Simulation summary

ZnAgCuZr in No. 216 by DFT (r2SCAN) => wavelength (dip in reflectance) 540 nm, reflectance (dip in reflectance) 41 %
Mg3La5 in No. 65 by DFT (r2SCAN) => states at the Fermi level per eV per atom of its element (La 5d) 1.53, states at the Fermi level per eV per atom of its element (La 4f) 0.14
ZnGeF4 in C2/c by r2SCAN+rVV10 => electrons per atom (filled shells, F 2p) 5.7, band centre from the valence band top (filled shells, F 2p) -4.79 eV
BaTeSe2 in No. 10 by r2SCAN+rVV10 => mean Bader basin volume (Ba) 26.6 Å³, mean Bader basin volume (Te) 31.0 Å³, mean Bader basin volume (Se) 31.7 Å³